Simulation summary

Ba3NbSn2O9 (P-3m1, no. 164)
functional: HSE06 hybrid DFT
remark: without LO-TO splitting
highest zone-center phonon: 720 cm-1

ZrTi2Se6 (P-3m1)
functional: DFT-LDA
remark: without LO-TO splitting
highest zone-center phonon: 307 cm-1

Mg2Y2LuIn (P-3m1, no. 164)
functional: r2SCAN meta-GGA
remark: without LO-TO splitting
highest zone-center phonon: 242 cm-1

ordered SnS0.4Se0.6 (R-3m, no. 166), fixed Pb5S2Se3 cell
functional: GGA-PBEsol
remark: without LO-TO splitting
highest zone-center phonon: 200 cm-1

CsNaHgS2 (I-4m2)
functional: r2SCAN meta-GGA
remark: without LO-TO splitting
highest zone-center phonon: 276 cm-1

Ag2Cu2TiSe4 (I-42m, no. 121)
functional: PBE0
remark: without LO-TO splitting
highest zone-center phonon: 331 cm-1

Ta2V3Mn (R-3m, no. 166)
functional: r2SCAN meta-GGA
remark: without LO-TO splitting
highest zone-center phonon: 421 cm-1

Ti2RuSi2 (Immm, no. 71), +0.8% (001) biaxial strain
functional: PET-OMat-S (machine-learned potential)
remark: without LO-TO splitting
highest zone-center phonon: 473 cm-1